DFT results

LaZrCo [P4/nmm]; r2SCAN (remark: metallic, and in good metals electrons carry most of the heat); B/G ratio 3.00; speed of longitudinal sound waves 4.07 km/s; S-wave velocity V_S 1.96 km/s; average acoustic velocity 2.20 km/s; θ_Debye 233 K; minimum lattice thermal conductivity κ_min 0.56 W m⁻¹ K⁻¹
LaAu4Al8Si (lanthanum gold aluminum silicide) [I4/mmm]; r2SCAN; electron occupation of the 3p subshell per aluminum atom 2.2; E_F-referenced center of mass of the occupied Al 3p partial DOS -3.91 eV; electron occupation of the 3p subshell per silicon atom 3.0; E_F-referenced center of mass of the occupied Si 3p partial DOS -3.44 eV